{"compound": "a single Ni adatom at an A step (with a square microfacet) of Au(111)", "method": "r2SCAN+rVV10", "remark": "this method missed its lab check on metal adatoms", "adsorption energy at the step's foot, from the free atom (negative if bound) [eV]": -3.859}
{"compound": "one Mo adatom at the A step of Pt(111), the step with a square microfacet", "method": "RPBE", "remark": "the same calculation in r2SCAN+rVV10 missed its lab check on metal adatoms; the adatom is metastable, as it's lower once it enters or rearranges the surface; functionals disagree on its spin", "adsorption energy at the step's foot, from the free atom (negative if bound) [eV]": -5.339}
{"compound": "single Mg adatom at a close-packed step on vicinal Cu(100)", "method": "r2SCAN+rVV10", "remark": "this method missed its lab check on metal adatoms", "adsorption energy at the step's foot, from the free atom (negative if bound) [eV]": -2.531}
{"compound": "a single In adatom at an A step (with a square microfacet) of Ag(111)", "method": "RPBE", "remark": "the same calculation in r2SCAN+rVV10 missed its lab check on metal adatoms", "adsorption energy at the step's foot, from the free atom (negative if bound) [eV]": -2.175}